Calculated properties

## 4H-silicon carbide (P6_3mc), Ta atom occupying a Si lattice site, 4H polytype, charge 0, spin 1/2, on the quasi-cubic site of Si, about C1 symmetry, nucleus: Si with 4 C at 1.87 to 1.91 Å, 2.99 Å from the atom with the most spin
r2SCAN on HSE06 geometries results
remark: not fully relaxed; rough, as it's sensitive to the k-mesh; the isotropic part lacks core polarization
Fermi-contact hyperfine coupling a for silicon-29: -33.2 MHz
anisotropic ²⁹Si hyperfine constant b (A∥ = a + 2b): -0.93 MHz

## diamond cubic silicon (Fd-3m), Al substitutional adjacent to a Se substitutional, charge 0, spin 1/2, about C3v symmetry, nucleus: Si with 4 Si at 2.36 Å, 3.7 Å from the atom with the most spin, mean of 6 alike
HSE06 results
remark: probably depends on the cell's size; the isotropic part lacks core polarization
Fermi-contact hyperfine coupling a for silicon-29: -16.6 MHz
anisotropic ²⁹Si hyperfine constant b (A∥ = a + 2b): -0.83 MHz